Computed values

| compound | space group | case | functional | remark | formation energy E_f [eV] |
|---|---|---|---|---|---|
| Al2Ga2N3As | P3m1, No. 156 | neutral gallium vacancy (next to 4 N), 32-atom supercell, referenced to the pure elements | DFT-PBE | doubtful | 0.58 |